r2SCAN+rVV10 run on shorted metal-ferroelectric-metal structure of Pca2_1 Hf0.5Zr0.5O2(001) with Pt(110) as top and bottom electrodes, 8 cation planes thick, ordered alloy, fcc Pt strained to fit the film, abrupt single-domain model, polarization counted from cubic fluorite, at the interface that the polarization points away from (remark: not checked against measurements; the electrode is strained by up to 5.7%; an electrode reconstructed) finished: number of contacts per unit area between film Zr and electrode Pt atoms = 7.6 per nm², d_min(Zr_film–Pt_electrode) = 2.96 Å, average length of interfacial contacts between Zr atoms of the film and Pt atoms of the electrode = 3.34 Å